Computed values

K4PtNiH4 in P4/mmm, tetragonal (-2% uniaxial strain along [110]) was studied in DFT-PBEsol (remark: doubtful: the gap is so narrow that the bands may be crossed or inverted), where its calculated minimum direct band gap equals 0.076 eV.